DFT results

Crystal	Space group	Case	Method	Remark	Result
tantalum mononitride	No. 189	one H atom captured by the Ta monovacancy, the lowest of the inequivalent Ta sites, H next to 3 Ta and 6 N	DFT-r2SCAN	-	Bader charge of H -0.45 e; Bader volume of H 4.7 Å³
V_O–H complex with a single H in low-density a-InGaZnO4 (density 4.75 g/cm³)	-	charge 0, with H bonded to In at 1.88 Å, In at 1.97 Å, and 2.73 Å from the nearest O	DFT-r2SCAN	a learned potential made the glass	Bader charge of H -0.44 e